* Pd8MnSb2 in Imm2: r2SCAN meta-GGA theoretical band gap with SOC 0.00 eV
* Y2NS in R3m: r2SCAN meta-GGA C_abs/V of a small sphere in water (400–700 nm) 14 μm²/μm³, C_abs/V of a small sphere in water (700–1350 nm) 4.5 μm²/μm³
* GaAu2Mg7 in P3m1: r2SCAN meta-GGA elastic constant C11 92.2 GPa, elastic constant C12 50.5 GPa, elastic constant C13 30.5 GPa, elastic constant C33 103 GPa, elastic constant C44 23.0 GPa, elastic constant C14 -6.2 GPa
* TlCdAg2Mg2Sc2 in P-4m2: r2SCAN meta-GGA bare conduction-electron plasma energy Ep 4.48 eV, minimum Drude plasma frequency over polarization directions 4.33 eV, lowest plasmon energy 11.44 eV, plasmonic quality factor −ε1/ε2 at 633 nm 0.22, solar-weighted absorptance of an optically thick sample 42 %, T_lum (film thickness 10 nm) 40 %
* Ge4Te3S in P2/c: r2SCAN+rVV10 shifted to the HSE06 gap theoretical absorption threshold measured from the band-gap energy 0.13 eV, E_onset (direct absorption, α = 10/μm) 1.04 eV, α_dir(589 nm) 120 per μm, ideal PCE at 0.5 μm absorber thickness (direct transitions only) 20.2 %
* CdPt in P4/mmm: r2SCAN meta-GGA E_form -0.4 eV/atom
* Rh2NiSc3 in P4/mmm: r2SCAN meta-GGA Sc 3d partial density of states at the Fermi level per eV per Sc atom 0.33, Ni 3d partial density of states at the Fermi level per eV per Ni atom 0.52, Rh 4d partial density of states at the Fermi level per eV per Rh atom 0.29
* Zn4ZrBa in P6/mmm: r2SCAN meta-GGA E_form -0.3 eV/atom
* Pd6FeTe in P4/mmm: r2SCAN meta-GGA total DOS at the Fermi energy calculated with SOC 0.79 per eV per atom
* VPbNa2Br6 in R3: HSE06 hybrid DFT theoretical direct band gap 3.51 eV, theoretical band gap with SOC 2.93 eV
* Al2MnAsO8 in Cmmm: r2SCAN+U volume scaling exponent of the magnetic moment 0.78, B 225 GPa
* RuNi2Sc8 in C2/m: r2SCAN meta-GGA elastic constant C11 117 GPa, elastic constant C12 63.7 GPa, elastic constant C13 63.9 GPa, elastic constant C22 126 GPa, elastic constant C23 61.5 GPa, elastic constant C33 129 GPa
* NiCo4 in Immm: r2SCAN meta-GGA E_form 0.0 eV/atom
* Mn2Au6In in C2/m: r2SCAN meta-GGA In 5p orbital occupancy per atom 2.6, occupied In 5p band center relative to the Fermi level -4.04 eV
* CuNi6W in P4/mmm: r2SCAN meta-GGA real part ε1 of the complex permittivity for 633 nm light -9.1, imaginary part of the dielectric function at 633 nm 35
* GdHg3 in P63/mmc: r2SCAN meta-GGA mean atomic volume 24 Å^3/atom
* InMnSrCl5 in C2/c: r2SCAN+U+rVV10 strontium electric field gradient (Vzz) -4.59 ×10²¹ V/m², Sr-site field-gradient asymmetry parameter 0.28, Sr quadrupolar coupling magnitude 33.8 MHz, position of the highest-frequency peak in the strontium NQR spectrum 5.60 MHz, manganese electric field gradient (Vzz) -1.79 ×10²¹ V/m², Mn-site field-gradient asymmetry parameter 0.73
* MnP3O9 in Cc: r2SCAN+U effective DOS Nv (T = 300 K) 3e+20 cm⁻³, energy offset ΔE to the next same-spin valence band 0.02 eV, absolute energy difference between the majority- and minority-spin VBMs 0.88 eV
* Pd6Sr2Ge in C2/m: r2SCAN meta-GGA modulus of rigidity (G) 34.8 GPa, modulus of elasticity in tension 93.8 GPa, Poisson's coefficient ν 0.35, density 8.57 g/cm3, B 101 GPa, universal elastic anisotropy index 0.25
* Na2Si2O5 in P2_1/c: r2SCAN meta-GGA E_form -2.7 eV/atom; vs experiment: formation enthalpy -589.8 kcal/mol (β, 298 K, form stable up to 951 K)
* Al5Rh3Mg2 in C2/c: r2SCAN meta-GGA mean atomic volume 15 Å^3/atom
* HfCd2BiO6 in R3: r2SCAN meta-GGA Bi 6s orbital occupancy per atom 1.5, occupied Bi 6s band center relative to the Fermi level -8.92 eV, Bi 6p orbital occupancy per atom 1.2, occupied Bi 6p band center relative to the Fermi level -4.93 eV, Cd 4d orbital occupancy per atom 9.9, occupied Cd 4d band center relative to the Fermi level -7.58 eV
* inverse spinel SnZn2O4 in Imma: r2SCAN meta-GGA splitting of the top two valence bands 0.23 eV
* CoGe3 in Cmce: r2SCAN meta-GGA resistivity × MFP, worst axis 23.7 ×10⁻¹⁶ Ω m²